Calculated properties

According to GGA-PBEsol, WMo [R-3m] (at 6 GPa) has a change in volume of -2.093 %.
According to HSE06 hybrid DFT, LaAlGa2O6 [R3] has a theoretical smallest direct gap of 4.961 eV.